(011) head-to-tail 90° domain wall in ferroelectric orthorhombic ZrO2 (Pca21), a twin that exchanges b and c, by the operation (-a,c,b); HSE06 on r2SCAN+rVV10 geometries (remark: not checked against measurements); wall energy 513.2 mJ/m²; barrier for the whole wall to move one step (with oxygen staying in its cation tetrahedron) 87.1 mJ/m²
the 180° domain wall on (010) in polar orthorhombic (Pca21) HfO2, with the tetragonal pattern kept and the polar layers in register, at -3% biaxial strain across the polar axis; DFT-PBEsol (remark: not checked against measurements); wall energy 507.4 mJ/m²; barrier for the whole wall to move one step (with oxygen staying in its cation tetrahedron) 26.1 mJ/m²; change in polarization across the wall (with oxygen staying in its cation tetrahedron) 127.2 μC/cm²
180° domain wall of (100) orientation in Hf0.5Zr0.5O2 in its polar orthorhombic Pca2_1 structure, with the tetragonal pattern reversed and the polar layers shifted by half a cell, cations ordered in planes that alternate along c; HSE06 on r2SCAN+rVV10 geometries (remark: not checked against measurements; the cell's two walls differ); wall energy 812.9 mJ/m²; barrier for the whole wall to move one step (with oxygen staying in its cation tetrahedron) 270.4 mJ/m²